First-principles data

Within r2SCAN+U shifted to the HSE06 gap, Zn2CoAsO6 (space group C2/c) is found to have a direct absorption onset at α = 1 μm⁻¹ of 4.52 eV, a computed onset energy in excess of the band gap E$_g$ of 0.27 eV, a direct absorption onset at α = 10 μm⁻¹ of 4.63 eV, a direct optical absorption coefficient α at λ = 589 nm of 0.00 per μm and an ideal solar cell efficiency for a 0.5 μm thick absorber with direct absorption only of 0.0 %.